First-principles data

[optB86b-vdW] Mg3Pd4Al in I4/mmm, neutral vacant palladium site (Va_Pd), supercell of 32 atoms: density of states within about 0.4 eV of the Fermi level = 0.386 states/eV per atom